First-principles data

Task: estimate the r2SCAN+rVV10 result for Si2H6 on α-cristobalite SiO2 (101) with 4.9 F per square nanometre (non-dissociative adsorption, θ = 0.61 nm⁻²).
Answer: shortest nonbonded distance from adsorbate Si to surface O 3.47 Å, largest change in Si-Si bond length on adsorption 0.003 Å and largest change in Si-H bond length on adsorption 0.003 Å